* Pt3Zn5 (Cmmm): r2SCAN+SOC ΔH$_{f}$ -0.5 eV per atom
* Au$_{8}$Cr (No. 139): hybrid DFT (HSE06) net magnetization 0.5 μB per atom
* indium monosulfide (No. 12): DD-r2SCANH calculated bandgap 2.0 eV [measured: InS (β, orthorhombic, Pnnm): band gap = 2.07 eV (indirect)]
* NaScTe$_{2}$ (No. 164): PET-OMat-S (machine-learned potential) ΔH$_{f}$ -1.2 eV per atom